Simulation summary

[ZrCl(OH)₃(H₂O)₂]⁰(aq), S = 0 state in a distorted octahedral environment by ωB97M-V/SMD//B3LYP-D4 with no outer waters -> Zr–Cl Wiberg bond index 0.60, lowest Zr–OH WBI 0.82, highest WBI among the Zr–OH bonds 0.91, WBI for the Zr–O_water bond 0.28